Computed values

At the LDA on r²SCAN+rVV10 geometries level, a short-circuited TiN(111)/AlN(0001)/TiN(111) capacitor with a wurtzite film and Ti-terminated electrodes (8 cation planes thick, rock-salt TiN strained to fit the film, abrupt single-domain model, with 1/3 N removed for each outermost cation at its top interface, polarized away from the top interface) (remark: not checked against measurements; sensitive to spin in the reference capacitor) shows a shift of the top interface's electron barrier from the stoichiometric interface's of -1.00 eV.
According to PBEsol on r²SCAN+rVV10 geometries, a ferroelectric Pca2_1 Hf₀.₅Zr₀.₅O₂(001) film sandwiched between Ti-terminated TiN(111) electrodes under short-circuit conditions (8 cation planes thick, ordered alloy, rock-salt TiN strained to fit the film, single domain, polarization counted from cubic fluorite, with Si in place of all the outermost cations at its top interface, polarized toward the top interface) (remark: not checked against measurements; an interface reacted; the reference film became distorted at an interface) has a shift of the top interface's electron barrier from the stoichiometric interface's of 0.01 eV.
At the LDA on r²SCAN+rVV10 geometries level, a Pca2_1 Hf₀.₅Zr₀.₅O₂(111) ferroelectric capacitor with Rh(111) electrodes under short-circuit boundary conditions (6 cation planes thick, ordered alloy, fcc Rh strained to fit the film, abrupt single-domain model, polarization counted from cubic fluorite, with 1/2 O removed and 1/2 N added for each outermost cation at its top interface, polarized toward the top interface) (remark: not checked against measurements) shows a shift of the top interface's electron barrier from the stoichiometric interface's of -0.38 eV.
According to TASK on r²SCAN+rVV10 geometries, the short-circuited W(110)/Pca2_1-Hf₀.₅Zr₀.₅O₂(001)/W(110) heterostructure (8 cation planes thick, ordered alloy, bcc W strained to fit the film, abrupt single-domain model, polarization counted from cubic fluorite, with Sr in place of all the outermost cations and 1 O removed for each outermost cation at its top interface, polarized toward the top interface) (remark: not checked against measurements; the film became distorted at an interface) has a shift of the top interface's electron barrier from the stoichiometric interface's of 0.47 eV.
According to PBEsol on r²SCAN+rVV10 geometries, a RuAl(110)/Pca2_1-Hf₀.₅Zr₀.₅O₂(001)/RuAl(110) heterostructure under short-circuit boundary conditions (8 cation planes thick, ordered alloy, CsCl-type RuAl strained to fit the film, abrupt single-domain model, polarization counted from cubic fluorite, with 1 O added for each outermost cation at its top interface, polarized away from the top interface) (remark: not checked against measurements; an electrode reconstructed) has a shift of the top interface's electron barrier from the stoichiometric interface's of 0.04 eV.
At the LDA on r²SCAN+rVV10 geometries level, a shorted capacitor of polar (Pca21) Hf0.5Zr0.5O2 (001) between Mo(110) electrodes (8 cation planes thick, ordered alloy, bcc Mo strained to fit the film, abrupt single-domain model, polarization counted from cubic fluorite, with Sr in place of all the outermost cations and 1 O removed for each outermost cation at its top interface, polarized toward the top interface) (remark: not checked against measurements; the film became distorted at an interface) shows a shift of the top interface's electron barrier from the stoichiometric interface's of 1.00 eV.
According to r²SCAN+rVV10, a shorted capacitor of polar (Pca21) Hf0.5Zr0.5O2 (111) between Ir(111) electrodes (6 cation planes thick, ordered alloy, fcc Ir strained to fit the film, abrupt single-domain model, polarization counted from cubic fluorite, with 1/2 N added for each outermost cation at its top interface, polarized toward the top interface) (remark: not checked against measurements) has a shift of the top interface's electron barrier from the stoichiometric interface's of 0.02 eV.
According to RPBE on r²SCAN+rVV10 geometries, a tetragonal P4mm BaTiO₃(001) ferroelectric capacitor with Pt(001) electrodes under short-circuit boundary conditions (17 cation planes thick, ending in TiO2, fcc Pt strained to fit the film, abrupt single-domain model, with Al in place of all the outermost cations at its top interface, polarized toward the top interface, reached by spontaneous reversal from the opposite polarity) (remark: not checked against measurements; carriers spilled into the film in r2SCAN+rVV10, so barriers and fields reflect a pinned band edge, not the interface; carriers spilled into the film in r2SCAN+rVV10, so barriers and fields reflect a pinned band edge, not the interface in the reference capacitor) has a shift of the top interface's electron barrier from the stoichiometric interface's (with the stoichiometric capacitor polarized the opposite way) of -0.45 eV.